tetragonal CdK₂GeS₄ (I-42m); DFT-PBEsol; energy of formation: -0.9 eV per atom
Ta8Nb2MoW (I4/mmm); PET-MAD-S 1.6 (machine-learned potential); energy of formation: -0.1 eV per atom
orthorhombic Co₃IrRu₂ (Amm2), substitutional silver on the ruthenium site (site 1 of 2), 1-in-12 replacement; DFT-r2SCAN; density of states within about 0.4 eV of the Fermi level: 1.127 states/eV per atom; spin polarisation near the Fermi level: -0.14 %; net spin moment of the cell: 35.38 μB; largest spin moment on one atom: 1.914 μB
SiN2 (Pa-3), Ru substituting for Si, 1 in 16; DFT-r2SCAN; net spin moment of the cell: 2 μB